Calculated properties

WC predicts that Ba2AlTaO6 (Fm-3m) (ε = +1.5% along [001], all other strain components zero) has a calculated smallest valence-to-conduction band gap at the same k-point of 3.527 eV.
GW (G₀W₀@r2SCAN) predicts that ordered In0.2Al0.8P (I-4) has a calculated smallest valence-to-conduction band gap at the same k-point of 2.922 eV.
HSE gives Ba2AuTlO4 (P4/mmm) (on the lattice of Ba2AuInO4) (remark: doubtful) a calculated smallest valence-to-conduction band gap at the same k-point of 2.066 eV.
HSE12s gives ordered WSe0.5STe0.5 (Cm) (ε_[001] = -1%, uniaxial) a calculated smallest valence-to-conduction band gap at the same k-point of 0.952 eV.
evGW@r2SCAN predicts that CsH2I (Pmmn) has a calculated smallest valence-to-conduction band gap at the same k-point of 7.988 eV.
HSE predicts that Ag2BiGaS4 (I-4) has a calculated smallest valence-to-conduction band gap at the same k-point of 2.477 eV and a hole effective mass mh* harmonically averaged over directions of 0.755 m_0.
mBJ predicts that K3InI4 (I4/mmm) (+3% uniaxial strain along [100], other dimensions held) has a calculated smallest valence-to-conduction band gap at the same k-point of 2.862 eV.
WC predicts that CaMg5Sb4 (P-3m1) has a calculated smallest valence-to-conduction band gap at the same k-point of 1.266 eV.
LDA gives Cs2SrCd2S4 (C2/m) a calculated smallest valence-to-conduction band gap at the same k-point of 1.666 eV.
HSE gives KRhS2 (P-3m1) a calculated smallest valence-to-conduction band gap at the same k-point of 2.379 eV.
PBE0 predicts that wurtzite ZnSe (at 1 GPa) has a calculated smallest valence-to-conduction band gap at the same k-point of 3.059 eV. In experiments on ZnSe (wurtzite, P63mc) at ambient pressure, the band gap is 2.8 eV.
HSE gives ordered Cd0.6Hg0.4Se0.6Te0.4 (Cm) a calculated smallest valence-to-conduction band gap at the same k-point of 0.490 eV.
HISS gives InGa2BAs4 (R3m) (-2.4% biaxial (0001) strain at constant perpendicular cell length) (remark: doubtful) a calculated smallest valence-to-conduction band gap at the same k-point of 0.543 eV.
HSE predicts that CuGaCl4 (I-4) (+2% biaxial (001) strain at constant perpendicular cell length) has a calculated smallest valence-to-conduction band gap at the same k-point of 3.898 eV.
r2SCAN0 predicts that Zn3SSe2 (P31m) has a calculated smallest valence-to-conduction band gap at the same k-point of 3.653 eV.
HSE predicts that Al6As5Sb (P3m1) has a calculated smallest valence-to-conduction band gap at the same k-point of 1.540 eV.